First-principles data

| Formula | Space group | System | Functional | Remark | Result |
|---|---|---|---|---|---|
| Mn$_3$B$_4$(1 0 0) slab | Immm, #71 | 5.8 Å film | DFT-HSE06 | doubtful | work function Φ 4.37 eV |
| niobium diphosphide(1 1 0) slab | C2/m, #12 | 6.0 Å film | DFT-HSE06 | doubtful: it includes the strain energy of another functional's geometry | surface formation energy 1.70 J/m2 |
| NbRh | - | (101)-cut slab, about 11 Å thick, with Ta for the outermost Nb | HSEsol | - | calculated energy band gap 0.00 eV |
| Ta$_4$N$_5$ | I4/m, #87 | Ca-on-Ta substitution (Ca$_\text{Ta}$), 25% Ca | DFT-HSE06 | - | average DOS within approximately ±0.4 eV of the Fermi level 0.166 states/eV per atom |
| KTlAu$_2$Te$_2$ | P$\bar{3}$m1, #164 | neutral Au vacancy (V$_\text{Au}$), 24-atom cell, from the pure elements | DFT-r2SCAN | - | defect formation energy 0.13 eV |
| CoPTe | P2$_1$/c, #14 | - | BLYP | doubtful: it includes the strain energy of another functional's geometry | ΔH$_f$ -0.01 eV/atom |
| Ti$_2$WCu$_4$Al(0 1 0) slab | P2$_1$/m, #11 | 6.7 Å film | DFT-PBEsol | - | average DOS within approximately ±0.2 eV of the Fermi level 0.758 states/eV per atom |
| Fe3Co3Pt2Ni2 | P4mm | (110) surface, 5.9 Å film | DFT-PBEsol | - | average DOS within approximately ±0.2 eV of the Fermi level 1.116 states/eV per atom; near-E$_F$ spin polarization -49.45 %; largest local magnetic moment (spin contribution) 2.959 μB |
| InGa$_2$N$_2$As | P3m1, #156 | neutral As antisite on the In site (As$_\text{In}$) (site 1 of 2), 48-atom cell | DFT-PBEsol | doubtful | net spin magnetisation per cell 0.247 μB; largest local magnetic moment (spin contribution) 0.011 μB |
| ordered Hg$_{0.4}$Zn$_{0.6}$S$_{0.6}$Se$_{0.4}$ | R3m, #160 | neutral Zn vacancy (V$_\text{Zn}$) (site 1 of 3), 40-atom cell, from the pure elements | DFT-PBEsol | doubtful | defect formation energy 2.21 eV |
| Cs3Cl2Br | P-3m1 | S substituting for Br, 1 in 4 | TPSS | - | net spin magnetisation per cell 1 μB; largest local magnetic moment (spin contribution) 0.851 μB |
| ordered HfTaSeTe$_{0.5}$S$_{2.5}$ | Cm, #8 | - | r2SCAN+rVV10 | - | ΔH$_f$ -1.32 eV/atom |
| PbBiO$_2$Cl(1 1 0) slab | Cmcm, #63 | 15.3 Å film | DFT-HSE06 | - | ionization energy 5.97 eV |
| Rh4PtGa5 | P4/mmm | (101) surface, 8.6 Å film | DFT-PBEsol | - | average DOS within approximately ±0.2 eV of the Fermi level 0.433 states/eV per atom |
| HfMoGe | Pnma, #62 | - | DFT-r2SCAN | - | cell parameter a 6.985 Å; length of lattice vector b 3.529 Å; unit-cell parameter c 8.312 Å; crystal density 11.25 g/cc; nearest-neighbor distance averaged over all atoms 2.624 Å; shortest interatomic distance 2.560 Å |
| calcium disulfide | Immm, #71 | - | DFT-HSE06 | - | K$_0$ 48 GPa |